According to r²SCAN+rVV10, shandite-type Rh<sub>3</sub>Tl<sub>2</sub>S<sub>2</sub> has a density ρ of 10.03 g/cc, an energy relative to the most stable decomposition products of -27 meV atom⁻¹, an E<sub>coh</sub> per atom of 4.43 eV/atom and a DOS(E<sub>F</sub>) of 0.56 per eV per atom.